DFT results

Compound & Symmetry & System & Theory & Remark & Result \\
\hline
Pt2Al3 & P-3m1 & (10-10) surface, 14.6 Å film & rSCAN & - & work function 4.72 eV \\
orthorhombic MgZn2O3 (magnesium zinc oxide) & Cmc21, No. 36 & - & DFT (PBEsol) & doubtful: it includes the strain energy of another functional's geometry & formation energy per atom -1.90 eV per atom \\
monoclinic AgInI4 (silver indium iodide) & P2/m, No. 10 & - & DFT (r2SCAN) & - & m_h* (harmonic average over directions) 0.862 m_e \\
rhombohedral molybdenum disulfide & - & two-dimensional crystal, 3-layer & rev-vdW-DF2 & - & energy of cleavage 0.38 J m-2 \\
monoclinic FeCo2Ni2 intermetallic & C2/m, No. 12 & (100) face, 14.2 Å thick film & DFT (PBEsol) & - & mean nearest-neighbour distance 2.411 Å; slab thickness between the outermost nuclei 13.21 Å; minimum distance between any two atoms 2.356 Å \\
orthorhombic NiAuSn8 intermetallic & C222, No. 21 & (010) face, 22.8 Å thick film & DFT (LDA) & - & mean nearest-neighbour distance 2.671 Å; slab thickness between the outermost nuclei 19.70 Å; minimum distance between any two atoms 2.594 Å \\
monoclinic palladium selenite & P21/m, No. 11 & two-dimensional crystal, 2-layer & DFT (LDA) & - & CBM depth below vacuum 4.45 eV \\
rhombohedral MgZn5O6 (magnesium zinc oxide) & R3, No. 146 & neutral V(Zn) center (site 2 of 3), 24-atom cell, μ_i = μ_i(pure element) & PW91 & doubtful: it includes the strain energy of another functional's geometry & energy of formation 6.01 eV \\
trigonal In3Al2GaN6 (indium aluminum gallium nitride) & P31m, No. 157 & - & DFT (r2SCAN) & - & formation energy per atom -0.59 eV per atom \\
Hf2TiVO8 & Pm & P substituting for O (site 3 of 8), 1 in 16 & DFT (r2SCAN) & doubtful: it includes the strain energy of another functional's geometry & substitutional energy 5.14 eV \\
zinc-blende ZnS & F-43m & (110) surface, 7.6 Å film & DFT (LDA) & doubtful: it includes the strain energy of another functional's geometry & surface energy per unit area 0.65 J m-2 \\
tetragonal Sn2Hf2Ca3SrO12 & P-4, No. 81 & - & DFT (PBEsol) & - & formation energy per atom -2.90 eV per atom \\
trigonal CdZnO2 (cadmium zinc oxide) & P3m1, No. 156 & (11-20) face, 5.1 Å thick film & HSE03 & - & valence band maximum below the vacuum level 6.47 eV \\
TiZr2S6 & - & sheet & DFT (PBEsol) & - & formation energy per atom -1.49 eV per atom \\
orthorhombic Mn2AsPO8 & Amm2, No. 38 & - & MACE-MPA-0 (machine-learned potential) & doubtful: the cell and its end members may not have kept one structure & ΔH_mix relative to MnPO4 (Cmcm) and MnAsO4 (Cmcm) 1.385 meV per atom \\
trigonal CdMgSSe(11-20) surface & P3m1, No. 156 & 8.4 Å thick film & HSE06@PBE & - & valence band maximum below the vacuum level 6.66 eV \\
NiCuAl2 & P4/mmm & (110) surface, 6.2 Å film & DFT (r2SCAN) & - & density of states within about 0.2 eV of the Fermi energy 0.385 states/eV per atom \\
monoclinic V2WO8 (vanadium tungsten oxide) & P2, No. 3 & - & DFT (PBEsol) & doubtful: it relaxed to a cell whose proportions differ from the given one's by over 8% & average volume per atom 12.8 Å3/atom \\
tetragonal Bi2NbVO8 (bismuth niobium vanadium oxide) & I-4m2, No. 119 & (100) face, 7.4 Å thick film & LDA+U & - & valence band maximum below the vacuum level 7.52 eV \\
marcasite FeTe2 & Pnnm & (001) surface, 3.8 Å film & SevenNet-0 (machine-learned potential) & - & surface energy per unit area 0.48 J m-2 \\
orthorhombic SnSi2C3 & Imm2, No. 44 & neutral C(Si) center, 30-atom cell, μ_i = μ_i(pure element) & SevenNet-0 (machine-learned potential) & - & energy of formation 4.06 eV \\
trigonal Ga2NAs(11-20) surface & P3m1, No. 156 & 7.1 Å thick film & DFT (PBEsol) & - & valence band maximum below the vacuum level 4.98 eV \\
wurtzite ZnSe & P63mc & (11-20) surface, 8.1 Å film & DFT (PBE) & - & mean nearest-neighbour distance 2.424 Å; slab thickness between the outermost nuclei 6.398 Å; minimum distance between any two atoms 2.402 Å \\
SnSSe & P3m1 & neutral Se-on-Sn antisite (next to 6 Se), 36-atom cell, from the pure elements & PET-OMAD-S+D3(BJ) (machine-learned potential) & - & energy of formation 1.36 eV \\